DFT results

According to PET-OMat-S (machine-learned potential), Pd2Co5 (space group C2/m) has a shear modulus (Hill average) of 75.59 GPa, a Young's modulus (Hill average) of 196.0 GPa, a Poisson's ratio (Hill average) of 0.296, a longitudinal speed of sound in a polycrystal of 5.158 km/s, a transverse speed of sound in a polycrystal of 2.775 km/s and an elastic Debye temperature of 400.0 K.